Compound, Space group, Case, Functional, Remark, Result
rutile GeO2, P42/mnm, "Al on Ge's site next to Ga on Ge's site, charge -1, spin 1/2, about Cs symmetry, nucleus: O with 2 Ge at 1.86 to 1.88 Å and 1 Al at 1.88 Å, 2.6 Å from the atom with the most spin, mean of 2 alike", DD-PBE0 on HSE06 geometries, -, "isotropic hyperfine parameter a for ¹⁷O -4.22 MHz; axial component of the ¹⁷O hyperfine tensor, (A∥ − A_iso)/2 -5.58 MHz; ¹⁷O CQ 6.25 MHz; atomic spin population (Voronoi partitioning) 0.029 electrons"
o-hafnium oxide, "Pca2_1, #29", "vacancy–Zr defect pair (V_O–Zr_Hf), charge -1, spin 1/2, on the O site with 4 Hf at a mean 2.18 Å, about C1 symmetry, nucleus: O with 3 Hf at 2.02 to 2.17 Å, 5.48 Å from the atom with the most spin", r²SCAN on HSE06 geometries, the electron may be partly the host's own; in a test radical the isotropic part was over 25% off the all-electron value, "isotropic hyperfine parameter a for ¹⁷O -7.51 MHz; axial component of the ¹⁷O hyperfine tensor, (A∥ − A_iso)/2 -0.95 MHz"
ordered Hf0.5Zr0.5O2, "Pc, #7", "La–F defect pair (La_Zr–F_O), polar orthorhombic phase, Hf and Zr in alternate (001) planes, charge +1, spin 1/2, on the O site with 2 Hf and 1 Zr at a mean 2.11 Å, about C1 symmetry, nucleus: O with 1 O at 2.07 Å, 1 Hf at 2.09 Å, 1 Zr at 2.12 Å and 1 La at 2.32 Å, with the most spin", r²SCAN on HSE06 geometries, "a lower, rearranged state exists; in a test radical the isotropic part was over 25% off the all-electron value", "isotropic hyperfine parameter a for ¹⁷O -83.5 MHz; axial component of the ¹⁷O hyperfine tensor, (A∥ − A_iso)/2 -80.9 MHz"
beta-gallium oxide, "C2/m, #12", "S–C defect pair (S_O–C_O), charge +1, spin 1/2, on the O site with 3 Ga at a mean 1.91 Å and the O site with 3 Ga at a mean 1.91 Å, about C1 symmetry, nucleus: O with 3 Ga at 1.84 to 1.92 Å, 2.9 Å from the atom with the most spin", HSE06, this charge is never the stable one, "isotropic hyperfine parameter a for ¹⁷O -13.2 MHz; axial component of the ¹⁷O hyperfine tensor, (A∥ − A_iso)/2 -4.93 MHz; ¹⁷O CQ 6.60 MHz; ηQ 0.14; atomic spin population (Voronoi partitioning) 0.028 electrons; PAW-sphere s spin population of the atom 0.002 electrons"
monoclinic zirconia, "P2_1/c, #14", "Ti–N defect pair (Ti_Zr–N_O), charge +2, spin 1/2, on the O site with 3 Zr at a mean 2.09 Å, about C1 symmetry, nucleus: O with 1 Ti at 1.94 Å and 2 Zr at 2.14 to 2.23 Å, 2.47 Å from the atom with the most spin", PBEsol on HSE06 geometries, -, "isotropic hyperfine parameter a for ¹⁷O -9.68 MHz; axial component of the ¹⁷O hyperfine tensor, (A∥ − A_iso)/2 -10.9 MHz; ¹⁷O CQ -1.30 MHz; atomic spin population (Voronoi partitioning) 0.072 electrons"
alpha-alumina, "R-3c, #167", "Tc-on-Al substitution (Tc_Al), charge +2, spin 1, about C1 symmetry, nucleus: O with 1 Tc at 1.85 Å and 3 Al at 1.90 to 2.12 Å, 1.85 Å from the atom with the most spin", PBEsol on HSE06 geometries, -, "isotropic hyperfine parameter a for ¹⁷O 0.66 MHz; axial component of the ¹⁷O hyperfine tensor, (A∥ − A_iso)/2 -6.59 MHz; ¹⁷O CQ -2.30 MHz; atomic spin population (Voronoi partitioning) 0.082 electrons"
cubic yttrium oxide, "Ia-3, #206", "O–Ge defect pair (O_i–Ge_Y), charge +2, spin 1/2, on the Y site with 6 O at a mean 2.28 Å, about C1 symmetry, nucleus: O with 4 Y at 2.23 to 2.34 Å, 2.73 Å from the atom with the most spin", PBEsol on HSE06 geometries, -, "isotropic hyperfine parameter a for ¹⁷O -6.22 MHz; axial component of the ¹⁷O hyperfine tensor, (A∥ − A_iso)/2 -14.5 MHz; ¹⁷O CQ 0.98 MHz; atomic spin population (Voronoi partitioning) 0.093 electrons"
hafnon (hafnium silicate), -, "Ti-on-Hf substitution (Ti_Hf), charge -1, spin 1/2, about D2d symmetry, nucleus: O with 1 Si at 1.63 Å and 2 Hf at 2.11 to 2.25 Å, 4.35 Å from the atom with the most spin, mean of 8 alike", r²SCAN on HSE06 geometries, in a test radical the isotropic part was over 25% off the all-electron value, "isotropic hyperfine parameter a for ¹⁷O -0.47 MHz; axial component of the ¹⁷O hyperfine tensor, (A∥ − A_iso)/2 -0.16 MHz"
tetragonal strontium titanate, -, "Tc-on-Ti substitution (Tc_Ti), charge +1, spin 1, about C1 symmetry, nucleus: O with 1 Tc at 1.93 Å, 1 Ti at 2.04 Å and 2 Sr at 2.69 Å, 1.93 Å from the atom with the most spin", PBEsol on HSE06 geometries, some of the distortion may be the host's own, "isotropic hyperfine parameter a for ¹⁷O 0.41 MHz; axial component of the ¹⁷O hyperfine tensor, (A∥ − A_iso)/2 -5.60 MHz; ¹⁷O CQ -1.83 MHz; atomic spin population (Voronoi partitioning) 0.067 electrons"
rutile titanium dioxide, "P4_2/mnm, #136", "Mg–F defect pair (Mg_Ti–F_O), charge 0, spin 1/2, about C1 symmetry, nucleus: O with 1 Mg at 2.06 Å and 2 Ti at 2.06 to 2.11 Å, with the most spin", PBEsol on HSE06 geometries, this charge is never the stable one, "isotropic hyperfine parameter a for ¹⁷O -20.8 MHz; axial component of the ¹⁷O hyperfine tensor, (A∥ − A_iso)/2 -81.7 MHz; ¹⁷O CQ -8.05 MHz; atomic spin population (Voronoi partitioning) 0.567 electrons"
magnesium oxide, -, "Zn-on-Mg substitution (Zn_Mg), charge +1, spin 1/2, about D2h symmetry, nucleus: O with 6 Mg at 2.09 to 2.12 Å, 3.01 Å from the atom with the most spin, mean of 4 alike", r²SCAN on HSE06 geometries, in a test radical the isotropic part was over 25% off the all-electron value, "isotropic hyperfine parameter a for ¹⁷O -1.68 MHz; axial component of the ¹⁷O hyperfine tensor, (A∥ − A_iso)/2 -2.50 MHz"